First-principles data

| formula | symmetry | case | method | surface formation energy [J m-2] |
|---|---|---|---|---|
| orthorhombic Ge1 Ni5 | #67 | (110)-oriented surface, 6.0 Å slab | MACE-MPA-0 (machine-learned potential) | 1.90 |
| ScNi8P2 | C2/m | (001) surface, 13.4 Å film | DFT (r2SCAN) | 2.05 |